Al2Ga3Y (P-3m1) | r2SCAN | volume 18.5 Å³/atom
Cu3PS2Se2 (Pmn21), Bi_Se (site 1 of 2), 1 in every 8 substituted | HSE06 (remark: doubtful: it includes the strain energy of another functional's geometry) | substitution energy 1.96 eV
Ca4In2Pd3Pt (P1) | PBEsol | volume 22.3 Å³/atom
Ag2I4Te (I4/m) | r2SCAN | mean electron mass 0.76 m_e
Ge2W (I4/mmm), Mg_Ge, 1 in every 18 substituted | PBEsol | substitution energy 0.34 eV
Hf2O8TiW (C2) | r2SCAN (remark: doubtful: the cell's symmetry or starting geometry may have kept it from a lower structure) | density of states within about 0.4 eV of the Fermi level 0.291 states/eV per atom | spin polarisation near the Fermi level 83.77 % | largest spin moment on one atom 0.882 μB
Ag2Sc2Se3Sr2Te3 (Amm2) | AM05 | volume 25.9 Å³/atom
Au2MgSn (110) surface (Fm-3m), 9.5 Å thick layer | MVS | calculated band gap 0.00 eV
O9Pb3Sn2Ti (P3m1), In_Pb (site 3 of 3), 1 in every 6 substituted | r2SCAN | substitution energy 1.20 eV
GeIr6Zn5 (010) surface (Cmmm), 19.1 Å thick layer | HSE06 | work function 4.88 eV
AlCa5Ga2 (Fmmm), neutral He_i, 32-atom supercell | HISS | density of states within about 0.4 eV of the Fermi level 0.480 states/eV per atom
NbS2Te2W, 2D form | SOGGA (remark: doubtful) | work function 4.93 eV